Computed values

formula	space group	system	method	remark	result
ZrAlB₄	Pmma	(2,2) superlattice	DFT (PBEsol)	-	electron-phonon coupling constant λ 0.302; electronic mean free path at room temperature 15.19 nm
NbMoSi	Fmmm	-	r2SCAN meta-GGA	-	electron-phonon coupling constant λ 0.769; electronic mean free path at room temperature 2.670 nm
TiTa2Mo	Fm-3m	-	r2SCAN meta-GGA	-	electron-phonon coupling constant λ 1.167; electronic mean free path at room temperature 2.084 nm
TaNiSi	F4̄3m	20 GPa	r2SCAN meta-GGA	doubtful: two programs disagree under PBEsol	electron-phonon coupling constant λ 1.637
CuSn2	Fm-3m	-	r2SCAN meta-GGA	-	electron-phonon coupling constant λ 0.481; electronic mean free path at room temperature 11.62 nm
Ag₅Cu	Pmmm	-	r2SCAN meta-GGA	-	electron-phonon coupling constant λ 0.167; electronic mean free path at room temperature 38.74 nm
Ba₂ZrNbO₆	Fm3̄m	4 GPa	r2SCAN meta-GGA	-	electron-phonon coupling constant λ 0.181; electronic mean free path at room temperature 15.15 nm
SrCaAuZn	Amm2	-	r2SCAN meta-GGA	-	electron-phonon coupling constant λ 0.311; electronic mean free path at room temperature 8.801 nm